Lu4PbBaO8 (space group #38)
functional: optB86b-vdW
remark: doubtful: it includes the strain energy of another functional's geometry
alloy formation enthalpy from the Cmcm parent compounds BaLu2O4 and PbLu2O4: 0.114 meV/atom